Computed values

Ga(iPr)3 adsorbed on bare Cu(111), coverage 0.67 per nm², intact
functional: r2SCAN+rVV10
remark: at best metastable, as a reacted form is lower in r2SCAN+rVV10
net charge of the adsorbed species by Bader partitioning: -0.19 e
adsorbate-induced work-function shift, Δφ: -0.44 eV

Mn at the (11-21)[1-100] symmetric tilt grain boundary in hcp Ru, substituting for Ru 1.9 Å from the boundary plane, one solute atom per 0.84 nm²
functional: r2SCAN
remark: this method missed its lab check
solute binding energy relative to a substitutional site in bulk Ru, negative if bound: -0.19 eV

gaseous PdCpF⁺, doublet, cation of: (cyclopentadienyl)fluoropalladium
functional: ωB97X-D3(BJ)
zero-point vibrational energy: 2.339 eV

AlN, Re substituting for Al, each chemical potential set to the energy per atom of the pure element
functional: r2SCAN with HSE06 band edges
remark: not checked against measurements
E_form (E_F at midgap): 6.70 eV
q minimizing the formation energy E_f(q) at E_F = E_g/2 above the VBM: 1 e

gas-phase reaction CH3CH2CH3 → C2H5 + CH3
functional: r2SCAN+rVV10//PBE0-D3(BJ)
ΔH_rxn at 298 K: 336.6 kJ mol⁻¹

MgCp2 adsorbed on α-cristobalite SiO2(101) with 4.9 Si-CH3 per nm², adsorbed as the whole molecule, 0.61 per square nanometre
functional: rev-vdW-DF2//r2SCAN+rVV10
remark: not checked against measurements
adsorption energy, defined as E(adsorbate/surface) − E(surface) − E(free adsorbate): -0.43 eV

gas-phase reaction SbEtCl2 → SbCl2 + Et
functional: PBE0-D3(BJ)
R(Sb-C_LG) in the reactant, LG = leaving group: 2.154 Å
Wiberg-Mayer bond order to the leaving group (total): 0.92
inverse compliance constant of the breaking bond: 197 N/m
atoms-in-molecules (AIM) charge on the leaving ligand in the reactant: -0.27 e
electronic dissociation energy to unrelaxed fragments: 270 kJ mol⁻¹

bare W(110) surface, reaction [C5HF6O2]* + Mo(CO)6 → [C5HF6O2]Mo(CO)5* + CO at a full inhibitor layer of hexafluoroacetylacetone (enol) (bound by Hhfac → C5HO2F6* + ½ H2; 2.0 per nm²), 1.48 nm² periodic slab model
functional: optB88-vdW//r2SCAN+rVV10
remark: not checked against measurements; other bonds change too
net reaction energy with reactants and products at infinite separation: -0.23 eV

gaseous Ge(OEt)4, name: tetraethoxygermane
functional: PBE0-D3(BJ)//ωB97X-D3(BJ)
remark: not checked against measurements
vertical IP: 9.42 eV
first adiabatic ionization energy: 8.93 eV

supported cluster of 6 silver atoms on bare β-Mo₂N(001), energetically best arrangement flat on the substrate
functional: PBEsol
shortest Ag-Ag distance in the cluster: 2.65 Å
nearest-neighbor distance to a surface N atom: 2.43 Å
total Bader charge of the cluster: -1.13 e
Σm_Hirshfeld over the cluster atoms (spin only): 0.0 Bohr magnetons
metal–support adhesion energy of the whole cluster, with the free cluster held in its adsorbed shape (positive if bound): 9.64 eV

B(NH₂)⁺ + NH₂ dissociation channel of isolated B(NH₂)₂⁺
functional: ωB97M-V//ωB97X-D3(BJ)
remark: not checked against measurements
0 K dissociation energy: 7.20 eV

Si₀.₅Ge₀.₅(100)-(2×1):H (1 H per dimer atom), reaction Ge-H* + BuSH → Ge-SBu* + H2 (BuSH = butanethiol), 1.22 nm² periodic slab model
functional: r2SCAN+rVV10
remark: not checked against measurements; one random arrangement of the alloy
reaction energy to the adsorbed products, relative to the separated reactants: -0.59 eV
net reaction energy with reactants and products at infinite separation: -0.57 eV
energy required to desorb the gaseous product: 0.02 eV

gas-phase reaction GeH3(CF3) → GeH2 + CHF3
functional: transition-state theory on PBE0-D3(BJ)
remark: not checked against measurements
common logarithm of the unimolecular rate coefficient in the high-pressure limit (s⁻¹), 200 °C: -13.4
common logarithm of the unimolecular rate coefficient in the high-pressure limit (s⁻¹), 300 °C: -8.7
common logarithm of the unimolecular rate coefficient in the high-pressure limit (s⁻¹), 400 °C: -5.3

Al2O3 on In0.5Ga0.5As(110), Al atom (bonded to 4 O at 1.75 to 1.78 Å; 1.8 Å into the amorphous Al2O3 from the interface) in a stack
functional: PBEsol ΔSCF on HSE06 geometries
remark: atoms' shifts narrowly missed their lab check; one small model of the interface; the alloy is an ordered stand-in; the frozen core made Al's shifts 12% off in test molecules
E_B − ⟨E_B⟩ for Al 2p (average taken inside the amorphous Al₂O₃): -0.09 eV
Al 2p BE shift due to initial-state effects, relative to the average BE inside the a-Al₂O₃ layer: 0.17 eV
screening contribution to the Al 2p binding energy shift relative to the average in the amorphous Al₂O₃ interior: -0.26 eV

Pca21-phase HfO₂ with tin on 3.12% of its cation sites and charge-uncompensated vacancies on 1.56% of its O sites, 0 GPa, Hf₃₁SnO₆₃ quasirandom supercell, single configuration
functional: r2SCAN+rVV10
remark: not checked against measurements
unit-cell parameter a: 5.241 Å
b: 5.009 Å
c-axis length: 5.053 Å

SiGe (F-43m) with Tl on 6.25% of the Ge sites (1.5×10²¹ cm⁻³), ordered alloy, periodic array of neutral dopants, at the undoped r2SCAN lattice, no spin-orbit coupling
functional: TASK on r2SCAN geometries
remark: not checked against measurements
L-valley offset from the conduction band edge in the undoped material: 0.541 eV
doping shift ΔE_L − ΔE_c of the CB valley at L relative to the band edge: 0.042 eV